{"formula": "KLiTe (potassium lithium telluride)", "sg": "P4/nmm", "xc": "r2SCAN+rVV10", "degree of elongation of the equilibrium particle shape": 1, "equilibrium morphology flatness": 1.746, "area fraction of the dominant facet family in the Wulff shape [%]": 36, "weighted surface energy γ̄ (Wulff shape) [J/m^2]": 0.34, "formation energy of a 5-nanometer particle [eV per atom]": -1.175, "degree of sphericity of the equilibrium crystal habit": 0.89}
{"formula": "In2GeSe", "sg": "I-42d", "xc": "r2SCAN+rVV10", "degree of elongation of the equilibrium particle shape": 1.11, "equilibrium morphology flatness": 1, "area fraction of the dominant facet family in the Wulff shape [%]": 42, "weighted surface energy γ̄ (Wulff shape) [J/m^2]": 0.64, "formation energy of a 5-nanometer particle [eV per atom]": -0.165, "degree of sphericity of the equilibrium crystal habit": 0.949}
{"formula": "Cd2GeSiAs4", "sg": "I-4", "xc": "r2SCAN+rVV10", "degree of elongation of the equilibrium particle shape": 1, "equilibrium morphology flatness": 1.02, "area fraction of the dominant facet family in the Wulff shape [%]": 37, "weighted surface energy γ̄ (Wulff shape) [J/m^2]": 0.78, "formation energy of a 5-nanometer particle [eV per atom]": -0.011, "degree of sphericity of the equilibrium crystal habit": 0.95}
{"formula": "Sc2BiO", "sg": "P4/nmm", "xc": "r2SCAN+rVV10", "degree of elongation of the equilibrium particle shape": 1, "equilibrium morphology flatness": 1.336, "area fraction of the dominant facet family in the Wulff shape [%]": 32, "weighted surface energy γ̄ (Wulff shape) [J/m^2]": 0.95, "formation energy of a 5-nanometer particle [eV per atom]": -1.906, "degree of sphericity of the equilibrium crystal habit": 0.91}
{"formula": "intermetallic Fe13Ga3", "sg": "Amm2", "xc": "r2SCAN", "degree of elongation of the equilibrium particle shape": 1.02, "equilibrium morphology flatness": 1.02, "area fraction of the dominant facet family in the Wulff shape [%]": 29, "weighted surface energy γ̄ (Wulff shape) [J/m^2]": 2.112, "formation energy of a 5-nanometer particle [eV per atom]": 0.118, "degree of sphericity of the equilibrium crystal habit": 0.95}
{"formula": "beta-strontium uranate", "xc": "r2SCAN", "degree of elongation of the equilibrium particle shape": 1.194, "equilibrium morphology flatness": 1.04, "area fraction of the dominant facet family in the Wulff shape [%]": 42, "weighted surface energy γ̄ (Wulff shape) [J/m^2]": 0.86, "formation energy of a 5-nanometer particle [eV per atom]": -3.326, "degree of sphericity of the equilibrium crystal habit": 0.92}
{"formula": "germanium ditelluride", "sg": "I-42d", "xc": "r2SCAN+rVV10", "degree of elongation of the equilibrium particle shape": 1, "equilibrium morphology flatness": 1.016, "area fraction of the dominant facet family in the Wulff shape [%]": 89, "weighted surface energy γ̄ (Wulff shape) [J/m^2]": 0.34, "formation energy of a 5-nanometer particle [eV per atom]": 0.077, "degree of sphericity of the equilibrium crystal habit": 0.88}
{"formula": "MgTi4N5", "sg": "Immm", "xc": "r2SCAN", "degree of elongation of the equilibrium particle shape": 1.02, "equilibrium morphology flatness": 1, "weighted surface energy γ̄ (Wulff shape) [J/m^2]": 1.406, "formation energy of a 5-nanometer particle [eV per atom]": -1.677, "degree of sphericity of the equilibrium crystal habit": 0.81}
{"formula": "ordered Cd0.25Zn0.75Te", "sg": "P-43m", "xc": "r2SCAN+rVV10", "degree of elongation of the equilibrium particle shape": 1, "equilibrium morphology flatness": 1, "weighted surface energy γ̄ (Wulff shape) [J/m^2]": 0.417, "formation energy of a 5-nanometer particle [eV per atom]": -0.418, "degree of sphericity of the equilibrium crystal habit": 0.92}
{"formula": "Y3IrO (yttrium iridium oxide)", "sg": "Cmcm", "xc": "r2SCAN", "degree of elongation of the equilibrium particle shape": 1.02, "equilibrium morphology flatness": 1.182, "area fraction of the dominant facet family in the Wulff shape [%]": 35, "weighted surface energy γ̄ (Wulff shape) [J/m^2]": 1.05, "formation energy of a 5-nanometer particle [eV per atom]": -1.514, "degree of sphericity of the equilibrium crystal habit": 0.94}
{"formula": "NaZnAs (sodium zinc arsenide)", "sg": "P4/nmm", "xc": "r2SCAN+rVV10", "degree of elongation of the equilibrium particle shape": 1, "equilibrium morphology flatness": 1.75, "area fraction of the dominant facet family in the Wulff shape [%]": 37, "weighted surface energy γ̄ (Wulff shape) [J/m^2]": 0.54, "formation energy of a 5-nanometer particle [eV per atom]": -0.440, "degree of sphericity of the equilibrium crystal habit": 0.89}
{"formula": "Mg2HgF6 (magnesium mercury fluoride)", "sg": "P-31m", "xc": "r2SCAN+rVV10", "degree of elongation of the equilibrium particle shape": 1, "equilibrium morphology flatness": 1.144, "area fraction of the dominant facet family in the Wulff shape [%]": 84, "weighted surface energy γ̄ (Wulff shape) [J/m^2]": 0.70, "formation energy of a 5-nanometer particle [eV per atom]": -3.041, "degree of sphericity of the equilibrium crystal habit": 0.92}
{"formula": "D022 hafnium trialuminide", "xc": "r2SCAN+rVV10", "degree of elongation of the equilibrium particle shape": 1.09, "equilibrium morphology flatness": 1, "area fraction of the dominant facet family in the Wulff shape [%]": 42, "weighted surface energy γ̄ (Wulff shape) [J/m^2]": 1.91, "formation energy of a 5-nanometer particle [eV per atom]": -0.167, "degree of sphericity of the equilibrium crystal habit": 0.95}
{"formula": "intermetallic Zr5Al3", "sg": "I4/mcm", "xc": "r2SCAN", "degree of elongation of the equilibrium particle shape": 1, "equilibrium morphology flatness": 1.03, "area fraction of the dominant facet family in the Wulff shape [%]": 34, "weighted surface energy γ̄ (Wulff shape) [J/m^2]": 1.822, "formation energy of a 5-nanometer particle [eV per atom]": -0.139, "degree of sphericity of the equilibrium crystal habit": 0.98}
{"formula": "ordered Mg0.25Cd0.75Se", "sg": "P-43m", "xc": "r2SCAN+rVV10", "degree of elongation of the equilibrium particle shape": 1, "equilibrium morphology flatness": 1, "area fraction of the dominant facet family in the Wulff shape [%]": 91, "weighted surface energy γ̄ (Wulff shape) [J/m^2]": 0.525, "formation energy of a 5-nanometer particle [eV per atom]": -0.787, "degree of sphericity of the equilibrium crystal habit": 0.92}
{"formula": "Ca2Pd3Al", "sg": "R-3m", "xc": "r2SCAN+rVV10", "degree of elongation of the equilibrium particle shape": 1, "equilibrium morphology flatness": 1.02, "area fraction of the dominant facet family in the Wulff shape [%]": 20, "weighted surface energy γ̄ (Wulff shape) [J/m^2]": 1.306, "formation energy of a 5-nanometer particle [eV per atom]": -0.616, "degree of sphericity of the equilibrium crystal habit": 0.97}
{"formula": "Hf2NbC3 (hafnium niobium carbide)", "sg": "P-3m1", "xc": "r2SCAN", "degree of elongation of the equilibrium particle shape": 1, "equilibrium morphology flatness": 1, "area fraction of the dominant facet family in the Wulff shape [%]": 100, "weighted surface energy γ̄ (Wulff shape) [J/m^2]": 1.69, "formation energy of a 5-nanometer particle [eV per atom]": -0.764, "degree of sphericity of the equilibrium crystal habit": 0.81}
{"formula": "Gd4C2I5", "sg": "C2/m", "xc": "r2SCAN+rVV10", "degree of elongation of the equilibrium particle shape": 1.8, "equilibrium morphology flatness": 1.18, "area fraction of the dominant facet family in the Wulff shape [%]": 41, "weighted surface energy γ̄ (Wulff shape) [J/m^2]": 0.32, "formation energy of a 5-nanometer particle [eV per atom]": -1.178, "degree of sphericity of the equilibrium crystal habit": 0.80}
{"formula": "GdSbTe3", "sg": "R3m", "xc": "r2SCAN+rVV10", "degree of elongation of the equilibrium particle shape": 1}
{"formula": "intermetallic Li3MgPd2", "sg": "Pmm2", "xc": "r2SCAN+rVV10", "degree of elongation of the equilibrium particle shape": 1.05, "equilibrium morphology flatness": 1.387, "area fraction of the dominant facet family in the Wulff shape [%]": 32, "weighted surface energy γ̄ (Wulff shape) [J/m^2]": 0.92, "formation energy of a 5-nanometer particle [eV per atom]": -0.245, "degree of sphericity of the equilibrium crystal habit": 0.92}
{"formula": "La3YO6 (lanthanum yttrium oxide)", "sg": "R-3", "xc": "r2SCAN+rVV10", "degree of elongation of the equilibrium particle shape": 1, "equilibrium morphology flatness": 1.05, "area fraction of the dominant facet family in the Wulff shape [%]": 37, "weighted surface energy γ̄ (Wulff shape) [J/m^2]": 1.17, "formation energy of a 5-nanometer particle [eV per atom]": -3.602, "degree of sphericity of the equilibrium crystal habit": 0.936}
{"formula": "Pr2SeS2", "sg": "P-3m1", "xc": "r2SCAN+rVV10", "degree of elongation of the equilibrium particle shape": 1, "equilibrium morphology flatness": 1.19, "area fraction of the dominant facet family in the Wulff shape [%]": 71, "weighted surface energy γ̄ (Wulff shape) [J/m^2]": 0.63, "formation energy of a 5-nanometer particle [eV per atom]": -2.159, "degree of sphericity of the equilibrium crystal habit": 0.862}
{"formula": "EuIr4In2Ge4 (europium iridium indium germanide)", "sg": "I-42m", "xc": "r2SCAN", "degree of elongation of the equilibrium particle shape": 1.06, "equilibrium morphology flatness": 1, "area fraction of the dominant facet family in the Wulff shape [%]": 34, "weighted surface energy γ̄ (Wulff shape) [J/m^2]": 1.405, "formation energy of a 5-nanometer particle [eV per atom]": -0.353, "degree of sphericity of the equilibrium crystal habit": 0.97}
{"formula": "Ti3InO (titanium indium oxide)", "sg": "Cmcm", "xc": "r2SCAN", "degree of elongation of the equilibrium particle shape": 1.01, "equilibrium morphology flatness": 1.03, "area fraction of the dominant facet family in the Wulff shape [%]": 28, "weighted surface energy γ̄ (Wulff shape) [J/m^2]": 1.703, "formation energy of a 5-nanometer particle [eV per atom]": -1.070, "degree of sphericity of the equilibrium crystal habit": 0.95}